DFT results

r2SCAN meta-GGA predicts that the 197Au Mössbauer spectrum of FeAuSb4 [P21/c] has a Mössbauer quadrupole splitting of gold of 0.38 mm/s, a gold electric field gradient (V<sub>zz</sub>) of 3.53 ×10²¹ V/m² and a η of the EFG at Au of 0.29.

r2SCAN meta-GGA gives orthorhombic Au<sub>2</sub>Mg<sub>10</sub>Ba [Fmmm] an Au NQCC (absolute value) of 105 MHz and a maximum gold nuclear quadrupole resonance (NQR) frequency of 53.9 MHz.

r2SCAN+rVV10 predicts that monoclinic IrAg<sub>2</sub>Br<sub>4</sub>F<sub>2</sub> [C2/m] has an Ir-site μ<sub>spin</sub> magnitude (incl. SOC) of 0.09 Bohr magnetons and a net μ<sub>spin</sub> (SOC) of 0.21 μB per formula unit.

HSE06 hybrid DFT gives interstitial C in amorphous GeO2 (mean over sites) (remark: this method failed its lab check; a learned potential made the glass; only 2 of 6 sites gave a value) a U_eff (q = 0) of 3.00 eV.

r2SCAN+SOC predicts that BaRu2O6 [Pbam] has a magneto-crystalline anisotropy energy density K<sub>MCA</sub> of 0.36 MJ/m³ and a magnetic anisotropy ΔE of 0.13 meV per magnetic atom.

r2SCAN meta-GGA gives monoclinic In<sub>5</sub>Zn<sub>2</sub>Hf<sub>4</sub> [P2/m] a formation energy relative to the convex hull of 12 meV atom⁻¹.

r2SCAN meta-GGA gives hexagonal Ni<sub>2</sub>Sr<sub>2</sub>AsP [P-6m2] a T<sub>vis</sub> of a 10 nm film of 48 %.

r2SCAN with HSE06 band edges predicts that a vacant nickel site in cubic Sc<sub>2</sub>Ni<sub>2</sub>O<sub>7</sub> [Fd-3m] has a free-to-bound emission linewidth at 300 K (electron capture in charge state +1) of 0.37 eV.

r2SCAN+SOC gives orthorhombic Mn<sub>2</sub>ScBC [Cmcm] a magneto-crystalline anisotropy energy density K<sub>MCA</sub> of 0.41 MJ/m³ and a magnetic anisotropy ΔE of 0.069 meV per magnetic atom.

r2SCAN meta-GGA gives orthorhombic CuTi<sub>2</sub>Zr [Immm] a m(Ti) of 0.64 Bohr magnetons and a m(Cu) of 0.03 Bohr magnetons.

r2SCAN+rVV10 with HSE06 band edges gives a bilayer with BiTeI on top of Cu<sub>2</sub>WS<sub>4</sub> (remark: this method failed a lab check: barrier for holes) a VBO (Cu<sub>2</sub>WS<sub>4</sub> − BiTeI) of -0.058 eV.

r2SCAN+rVV10 with HSE06 band edges predicts that I4/mcm Ta2B(101) on C2/c Bi2Se3O10(110) (remark: this method failed a lab check: a barrier's change between two metals on one substrate) has a φ<sub>Bn</sub> of 2.05 eV.

HSE06 hybrid DFT gives trigonal FeCu<sub>2</sub>Rb<sub>3</sub>Cl<sub>9</sub> [P-3m1] a largest sphere-integrated Fe moment magnitude of 4.15 Bohr magnetons, a largest sphere-integrated Cu moment magnitude of 0.32 Bohr magnetons and a largest sphere-integrated Cl moment magnitude of 0.12 Bohr magnetons.

r2SCAN+SOC gives monoclinic BiAsTe<sub>3</sub> [P2<sub>1</sub>/m] (remark: The undoped crystal's own electrons and holes change the coefficient by 10 μV/K or more up to 10¹⁸ per cm³ at 300 K, up to 10²⁰ at 600 K and up to 10²⁰ at 900 K, and the second set's often at heavier doping and lower temperature too. Those values, of which some even have their sign reversed, hang on the gap, and on giving electrons and holes the same relaxation time. r2SCAN usually makes a gap too narrow. HSE06 gives these bands a gap of 0.40 eV) a thermopower S at 300 K (undoped, direction of second-highest electrical conductivity) of 27 μV/K and a thermopower S at 900 K (undoped, direction of second-highest electrical conductivity) of -45 μV/K.

r2SCAN+SOC predicts that cubic FeMnNb<sub>2</sub> [Fm-3m] has a magneto-crystalline anisotropy energy density K<sub>MCA</sub> of 0.054 MJ/m³ and a magnetic anisotropy ΔE of 0.019 meV per magnetic atom.

r2SCAN+rVV10 shifted to the HSE06 gap gives C8H10FeO4 [P-1] a long-wavelength refractive index of 1.68, an optical permittivity ε<sub>opt</sub> of 2.83, a RI at 589 nm of 1.73, a birefringence in the long-wavelength limit of 0.244, an optical birefringence at 589 nm of 0.353 and a V-number of 9.8.